KAsSe2 [P-1] by an optimally tuned hybrid (PBE-based) → optimally tuned short-range exact-exchange fraction 31.1 %, spread of the Wannier function used for tuning 2.34 Å²
F2 O3 Rb6 Te2 [No. 160] by an optimally tuned hybrid (PBE-based) → optimally tuned short-range exact-exchange fraction 39.6 %, spread of the Wannier function used for tuning 3.72 Å²
As1 Bi2 Nb1 O8 [No. 82] by an optimally tuned hybrid (PBE-based) → optimally tuned short-range exact-exchange fraction 20.1 %, spread of the Wannier function used for tuning 1.11 Å²
bismuth tin oxide (Bi₁₂SnO₂₀) [No. 197] by an optimally tuned hybrid (PBE-based) → optimally tuned short-range exact-exchange fraction 19.3 %, spread of the Wannier function used for tuning 1.72 Å²
Cl3 Rb4 Sb1 Zn1 [No. 31] by an optimally tuned hybrid (PBE-based) → optimally tuned short-range exact-exchange fraction 26.9 %, spread of the Wannier function used for tuning 4.37 Å²
ordered Mg₀.₅Hg₁.₅F₃ [No. 155] by an optimally tuned hybrid (PBE-based) → optimally tuned short-range exact-exchange fraction 41.2 %, spread of the Wannier function used for tuning 2.50 Å²
ordered CsBr₁.₅Cl₁.₅ [No. 26] by an optimally tuned hybrid (PBE-based) → optimally tuned short-range exact-exchange fraction 43.2 %, spread of the Wannier function used for tuning 7.67 Å²
Sr3W2O9 [C2/c] by an optimally tuned hybrid (PBE-based) → optimally tuned short-range exact-exchange fraction 23.9 %, spread of the Wannier function used for tuning 1.24 Å²